When a Cd_Hf center in ordered Hf₀.₅Zr₀.₅O₂ (No. 65) is calculated with DD-RSH-CAM, the transition level above valence band (+2/+1) is 1.23 eV, the transition level below conduction band (+2/+1) is 5.29 eV, the transition level above valence band (+1/-1) is 1.48 eV, the transition level below conduction band (+1/-1) is 5.05 eV, the transition level above valence band (-1/-2) is 1.68 eV and the transition level below conduction band (-1/-2) is 4.84 eV. When a Cu_Ti center in anatase titania (No. 141) (total magnetic moment 4 μB for q = +1 and 3 μB for q = 0) is calculated with DD-r2SCAN (remark: the same atoms are lower as another defect; the host itself traps this carrier about as well), the transition level above valence band (+1/0) is 0.99 eV and the transition level below conduction band (+1/0) is 2.98 eV. We ran HSE06 hybrid DFT on the (Zn_Cu–V_O) defect complex in cuprite (copper(I) oxide) (global-minimum configuration found for each charge state) (remark: not checked against measurements) and found that its transition level above valence band (0/-1) is 1.87 eV, its pressure coefficient of the transition level's height above the valence band (0/-1) is 15 meV/GPa and its pressure coefficient of the transition level's depth below the conduction band (0/-1) is 9 meV/GPa. We ran HISS on the (Al_Si–Sn_Si) defect complex in α-quartz silicon dioxide (No. 154) (overall spin moment 2 μB when the defect charge is +1, 1 μB when it is 0, metastable arrangement when it is 0) (remark: this method missed its lab check) and found that its transition level above valence band (+1/0) is 0.75 eV and its transition level below conduction band (+1/0) is 8.22 eV. We ran dielectric-dependent range-separated hybrid r2SCAN on F on S's site in free-standing monolayer WS2 (2H) under 2% biaxial tension (remark: a charge is only barely stable; such values missed their lab check) and found that its transition level above valence band (0/-1) is 2.40 eV, its transition level below conduction band (0/-1) is 0.02 eV and its transition level relative to the vacuum level (0/-1) is -3.92 eV. When a Mnᵢ center in alpha-germanium monoselenide is calculated with DD-RSH-CAM (remark: a lower state may be missing; less sure for a partly filled d or f shell; this method missed its lab check), the transition level above valence band (+2/0) is 0.79 eV and the transition level below conduction band (+2/0) is 0.52 eV. When the (C_O–W_In) defect complex in bixbyite indium(III) oxide (No. 206) (global-minimum configuration found for each charge state) is calculated with DD-r2SCAN (remark: not checked against measurements), the transition level above valence band (+3/+1) is 2.18 eV, the pressure coefficient of the transition level's height above the valence band (+3/+1) is -16 meV/GPa and the pressure coefficient of the transition level's depth below the conduction band (+3/+1) is 51 meV/GPa. When P on Si's site next to a vacancy of C in 4H-SiC (P63mc) (on the hexagonal site of Si and the quasi-cubic site of C, net spin 0 μB at charge +3 and 1 μB at charge +2, in a metastable form at charge +2) is calculated with HSE06 hybrid DFT (remark: the pair isn't bound at some charges), the transition level above valence band (+3/+2) is 0.65 eV and the transition level below conduction band (+3/+2) is 2.50 eV. When the (S_O–W_Hf) defect complex in m-hafnia (global-minimum configuration found for each charge state) is calculated with DD-r2SCAN (remark: its two charges lie on unlike sites or axes; not checked against measurements), the transition level above valence band (+2/+1) is 3.18 eV, the pressure coefficient of the transition level's height above the valence band (+2/+1) is 78 meV/GPa and the pressure coefficient of the transition level's depth below the conduction band (+2/+1) is -70 meV/GPa. We ran HSE06 hybrid DFT on an Auᵢ center in rutile magnesium fluoride (No. 136) (remark: a lower state may be missing; spin-orbit coupling matters here, and is left out; less sure for a partly filled d or f shell; the host's gap may be too narrow; this method missed its lab check) and found that its transition level above valence band (+1/-1) is 5.96 eV and its transition level below conduction band (+1/-1) is 3.51 eV. When a W_Ga center in luzonite-type Ga₀.₇₅Al₀.₂₅As (ordered alloy) is calculated with DD-RSH-CAM (remark: spin-orbit coupling matters here, and is left out; less sure for a partly filled d or f shell), the transition level above valence band (+1/0) is 1.06 eV, the transition level below conduction band (+1/0) is 0.83 eV, the transition level above valence band (0/-1) is 1.60 eV and the transition level below conduction band (0/-1) is 0.29 eV. We ran dielectric-dependent range-separated hybrid r2SCAN on a single C atom adsorbed on a suspended 2H-MoS₂ monolayer (remark: at one charge the adatom has sunk in, nearly as a split interstitial; the same atoms are lower as another defect; such values missed their lab check) and found that its transition level above valence band (+1/0) is 1.07 eV, its transition level below conduction band (+1/0) is 1.69 eV and its transition level relative to the vacuum level (+1/0) is -5.59 eV. We ran HISS on Bi on Si's site next to Pt on Si's site in diamond cubic Si (Fd-3m) (net spin 0 μB at charge +1 and 1 μB at charge 0) (remark: the spin is unsure; this method missed its lab check) and found that its transition level above valence band (+1/0) is 0.66 eV and its transition level below conduction band (+1/0) is 0.76 eV. We ran r2SCAN with HSE06 band edges on a Feᵢ center in ferroelectric orthorhombic zirconium dioxide (remark: a lower state may be missing; less sure for a partly filled d or f shell; the host's gap may be too narrow) and found that its transition level above valence band (+4/+3) is 1.15 eV, its transition level below conduction band (+4/+3) is 4.35 eV, its transition level above valence band (+3/+2) is 2.14 eV, its transition level below conduction band (+3/+2) is 3.36 eV, its transition level above valence band (+2/+1) is 2.87 eV and its transition level below conduction band (+2/+1) is 2.63 eV. We ran r2SCAN meta-GGA on a Re_Mg center in magnesia (MgO) (No. 225) (global-minimum configuration found for each charge state) (remark: not checked against measurements) and found that its transition level above valence band (+2/+1) is 2.93 eV, its pressure coefficient of the transition level's height above the valence band (+2/+1) is -15 meV/GPa and its pressure coefficient of the transition level's depth below the conduction band (+2/+1) is 77 meV/GPa. When an adatom of Hf on free-standing monolayer 1T-HfS2 is calculated with dielectric-dependent range-separated hybrid r2SCAN (remark: such values missed their lab check), the transition level above valence band (+2/+1) is 1.52 eV, the transition level below conduction band (+2/+1) is 1.54 eV, the transition level relative to the vacuum level (+2/+1) is -5.98 eV, the transition level above valence band (+1/0) is 1.89 eV, the transition level below conduction band (+1/0) is 1.16 eV and the transition level relative to the vacuum level (+1/0) is -5.60 eV. We ran HISS on a V_B center in zincblende boron nitride (total magnetic moment 2 μB for q = -1 and 1 μB for q = -2) (remark: this method missed its lab check) and found that its transition level above valence band (-1/-2) is 3.22 eV and its transition level below conduction band (-1/-2) is 3.43 eV. We ran HSEsol on the (Al_Ge–Ga_Ge) defect complex in rutile germania (No. 136) (global-minimum configuration found for each charge state) (remark: not checked against measurements) and found that its transition level above valence band (0/-1) is 0.15 eV, its pressure coefficient of the transition level's height above the valence band (0/-1) is -5 meV/GPa and its pressure coefficient of the transition level's depth below the conduction band (0/-1) is 57 meV/GPa. We ran HSE06 hybrid DFT on C on O's site in α-Al2O3 (R-3c) (net spin 1 μB at charge -1 and 0 μB at charge -2, in a metastable form at charge -1) and found that its transition level above valence band (-1/-2) is 4.21 eV and its transition level below conduction band (-1/-2) is 3.91 eV. When Be on Ga's site next to interstitial F in wurtzite GaN (P63mc) (in its lowest form at each charge) is calculated with DD-r2SCAN (remark: not checked against measurements), the transition level above valence band (0/-1) is 1.69 eV, the pressure coefficient of the transition level's height above the valence band (0/-1) is 8 meV/GPa and the pressure coefficient of the transition level's depth below the conduction band (0/-1) is 29 meV/GPa. We ran HSE06 on r2SCAN geometries on an additional molybdenum atom in the amorphous GeSe matrix (most stable site in each amorphous cell, cell-averaged) (remark: not checked against measurements; a learned potential made the glass; an electronic state is unsure) and found that its transition level above valence band (+3/+2) is 0.31 eV, its transition level above valence band (+2/+1) is 0.38 eV and its transition level above valence band (+1/0) is 0.57 eV. We ran DD-RSH-CAM on a Sn_Zn center in zincblende zinc sulphide (No. 216) (remark: a charge may not be stable) and found that its transition level above valence band (+2/+1) is 2.14 eV, its transition level below conduction band (+2/+1) is 1.95 eV, its transition level above valence band (+1/0) is 2.30 eV and its transition level below conduction band (+1/0) is 1.80 eV. When the (As_B–V_B) defect complex in cubic boron arsenide (global-minimum configuration found for each charge state) is calculated with r2SCAN meta-GGA (remark: not checked against measurements), the transition level above valence band (0/-1) is 0.53 eV, the pressure coefficient of the transition level's height above the valence band (0/-1) is -3 meV/GPa and the pressure coefficient of the transition level's depth below the conduction band (0/-1) is -4 meV/GPa. When Ga-substitutional Bi in freestanding ML GaSe is calculated with dielectric-dependent range-separated hybrid r2SCAN (remark: a charge is only barely stable; such values missed their lab check), the transition level above valence band (-1/-2) is 3.64 eV, the transition level below conduction band (-1/-2) is 0.10 eV and the transition level relative to the vacuum level (-1/-2) is -3.16 eV.